Computed values

When the reaction Ru(tmm)(CO)3 → Ru(tmm)(CO)2* + CO (Ru(tmm)(CO)3 = tricarbonyl(trimethylenemethane)ruthenium) at a full inhibitor layer of butyl(dimethylamino)dimethylsilane (bound by SiMe2(nBu)(NMe2) + H* → SiC6H15* + C2H7N; 2.1 per nm²), less one molecule per cell, on a-SiO2 (4.1 OH/nm²) (in-plane cell area 1.45 nm², pressure of the gas 10 Pa) is calculated with transition-state theory on ωB97M-V//r²SCAN+rVV10 (remark: not checked against measurements; one patch of a glass that a learned potential made; the slab has a lower form; with estimated vibrations), the log10 of the forward rate constant from the adsorbed state (s⁻¹) at 250 °C is -4.9.
When the reaction [C5H9O2]* + MoCl5 → Cl* + [C5H9O2]MoCl4 at a full inhibitor layer of pivalic acid (bound by tBuCOOH + NH2* → C5H9O2* + NH3; 3.4 per nm²), less one molecule per cell, on a-Si3N4 with an areal density of 4.3 per nm² for NH2 and 4.3 per nm² for NH (in-plane cell area 1.16 nm², pressure of the gas 10 Pa) is calculated with transition-state theory on rev-vdW-DF2//r²SCAN+rVV10 (remark: not checked against measurements; its edge-sharing tetrahedra may be unusually reactive; one patch of a glass that a learned potential made; the slab has a lower form; with estimated vibrations), the log10 of the forward rate constant from the adsorbed state (s⁻¹) at 400 °C is -8.2.
When the reaction O-H* + MoCl5 → O-MoCl4* + HCl at a full inhibitor layer of hexanethiol (bound by HexSH + OH* → C6H13S* + H2O; 4.5 per nm²), less one molecule per cell, on a-Al2O3 (7.2 OH/nm²) (in-plane cell area 1.11 nm², pressure of the gas 10 Pa) is calculated with transition-state theory on HSE06-D3(BJ)//r²SCAN+rVV10 (remark: not checked against measurements; one patch of a glass that a learned potential made; the slab has a lower form; with estimated vibrations), the log10 of the forward rate constant from the adsorbed state (s⁻¹) at 400 °C is -0.8.